Simulation summary

compound	symmetry	case	functional	remark	result
Tl2HgSiTe4	I-42m	neutral Hg vacancy (VHg), periodic cell with 32 atoms	revPBE0	doubtful: a hybrid seldom loses a moment, so this one has probably kept a false state from its start	calculated widest band gap in the vicinity of the Fermi level 0.906 eV; total magnetization of the cell 0.000 μ_B; largest atomic spin magnetic moment 0.000 μ_B
AuCuGe4P4	P2/c	-	BEEF-vdW	doubtful: it includes the strain energy of another functional's geometry	E_f 0.18 eV/atom
Ta-Mo compound TaMo7	P4/mmm	neutral Ta vacancy (VTa), periodic cell with 32 atoms	MS-B86bl	-	density of states N(E) averaged over approximately EF ± 0.4 eV 0.600 states/eV per atom
La4SbAs2Te	P2/m	neutral Sb vacancy (VSb), periodic cell with 32 atoms	r2SCAN	-	density of states N(E) averaged over approximately EF ± 0.4 eV 0.435 states/eV per atom
Cs2InCrI6	Fm-3m	-	HISS	not the ground state	largest atomic spin magnetic moment 3.436 μ_B
FeMn2S4	Cm	-	PBEsol+DMFT	-	largest local d moment surviving at long times in the paramagnet 3.837 μ_B; largest instantaneous d-shell moment m_inst 3.970 μ_B
HgS	P42/mnm	(100) surface, 14.3 Å film	r2SCAN+D3(BJ)	-	CBM depth below vacuum 5.08 eV
Pd-Cu compound Pd7Cu	Fm-3m	Co at the Cu position (CoCu), 1 in every 4 substituted	PBEsol	-	spin polarization near the Fermi level -15.65 %; largest atomic spin magnetic moment 2.250 μ_B
lanthanum copper oxide (La2Cu2O5)	Pbam	Se at the Cu position (SeCu), 1 in every 8 substituted	r2SCAN	-	density of states N(E) averaged over approximately EF ± 0.4 eV 0.188 states/eV per atom
vanadium tungsten molybdenum germanide (VWMoGe6)	Fmm2	-	MS0	-	density of states N(E) averaged over approximately EF ± 0.2 eV 0.374 states/eV per atom
ScSCl	Pmmn	Sn at the Sc position (SnSc), 1 in every 8 substituted	r2SCAN+D3(BJ)	-	substitution energy E_sub 5.26 eV
Heusler FeCo2Ge	Fm-3m	Pb at the Ge position (PbGe), dopant: Pb, 25%	LDA	-	density of states N(E) averaged over approximately EF ± 0.4 eV 1.171 states/eV per atom; spin polarization near the Fermi level -65.56 %; total magnetization of the cell 21.15 μ_B; largest atomic spin magnetic moment 2.753 μ_B
antiperovskite rubidium auride oxide	-	neutral H at an interstitial site (H_i), 40-atom cell, chemical potentials of the pure elements	r2SCAN+D3(BJ)	doubtful	defect formation energy 0.91 eV
B4 magnesium selenide	-	Sb at the Mg position (SbMg), 1 in every 24 substituted	PBEsol	-	substitution energy E_sub 3.89 eV
Ca-La-Al compound Ca3LaAl8	R3m	neutral Al vacancy (VAl) (site 4 of 4), 48-atom cell, chemical potentials of the pure elements	vdW-DF-cx	doubtful: it includes the strain energy of another functional's geometry	defect formation energy 1.56 eV
hafnium titanium nitride (HfTiN)	C2/m	-	SOGGA11	-	density of states N(E) averaged over approximately EF ± 0.4 eV 0.693 states/eV per atom
CoNi3Al4	Pmmm	Ag substituting for Ni (site 1 of 2), 8.33% Ag	r2SCAN	-	density of states N(E) averaged over approximately EF ± 0.4 eV 0.424 states/eV per atom; spin polarization near the Fermi level -14.29 %; total magnetization of the cell 3.723 μ_B; largest atomic spin magnetic moment 0.944 μ_B
ytterbium magnesium silicide (YbMgSi)	Pnma	Ag at the Mg position (AgMg), 1 in every 8 substituted	HSE03	-	density of states N(E) averaged over approximately EF ± 0.4 eV 0.444 states/eV per atom
Ca2Au3InAl2Ga2	I212121	-	vdW-DF2	-	density of states N(E) averaged over approximately EF ± 0.4 eV 0.412 states/eV per atom
Sr-Pd-Au compound SrPd2Au4	I4/mmm	-	PET-OMat-S (machine-learned potential)	-	elastic stiffness coefficient c44 23.34 GPa; Voigt-Reuss-Hill Poisson ratio ν_VRH 0.363; longitudinal acoustic velocity (polycrystalline average) 3.299 km/s; transverse acoustic velocity vT in polycrystalline form 1.532 km/s; elastic-constant Debye temperature TD 190.2 K
Fe-Mn-Co-Pt compound FeMn3Co2Pt4	Amm2	-	BEEF-vdW	not the ground state	net magnetic moment μ 1.74 μB per atom
Ta2Nb6AsP7	Pm	neutral Ta-on-Nb antisite (TaNb) (site 2 of 6), 32-atom cell, chemical potentials of the pure elements	LAK	doubtful: it includes the strain energy of another functional's geometry	defect formation energy 0.10 eV
ordered MoSe1.5Te0.5	R3m	neutral Mo-on-Te antisite (MoTe), periodic cell with 24 atoms	SOGGA11	-	total magnetization of the cell 2 μ_B; largest atomic spin magnetic moment 1.395 μ_B
potassium iron silver fluoride (KFeAgF6)	C2	neutral F vacancy (VF) (site 2 of 3), periodic cell with 27 atoms	HSE06	-	mean outward relaxation of the nearest neighbours around the defect 0.239 Å; max. displacement of host atoms 0.716 Å
ordered HfSe1.25Te0.75	Pm	sheet, 1L	TM	-	valence band maximum below the vacuum level 4.98 eV
Pd-Ag-Ga compound Pd4Ag3Ga	I4/mmm	(1 0 0) face, 8.3-Å-thick slab	r2SCAN	-	electron work function 4.53 eV
B3N2P	I-4m2	(1 0 0) face, 5.5-Å-thick slab	HISS	doubtful: it includes the strain energy of another functional's geometry	surface energy γ 1.41 J/m2
ZrTi4Fe5	P4/mmm	-	EAM (force field)	-	B0 140 GPa
barium silver oxide (BaAgO2)	P4/mmm	-	WC	-	density of states N(E) averaged over approximately EF ± 0.4 eV 0.294 states/eV per atom
SnGe4SSe4	R3m	-	HSE06	-	cell length a 3.945 Å; unit-cell parameter c 52.89 Å; volumetric mass density 5.290 g cm⁻³; average nearest-neighbor distance 2.650 Å; minimum nearest-neighbour distance 2.641 Å
vanadium cadmium bromide (V2CdBr6)	-	neutral vanadium-on-Br antisite (next to 3 V) in a sheet, periodic cell with 27 atoms	HSE06	not the ground state; doubtful	CBM depth below vacuum 3.56 eV
α-iron disilicide	-	Zr at the Fe position (ZrFe), 1 in every 8 substituted	PBEsol+SOC	-	density of states N(E) averaged over approximately EF ± 0.4 eV 0.525 states/eV per atom; total magnetization of the cell 2.673 μ_B; largest atomic spin magnetic moment 0.415 μ_B; largest magnitude of the atomic orbital moment μL 0.006 μ_B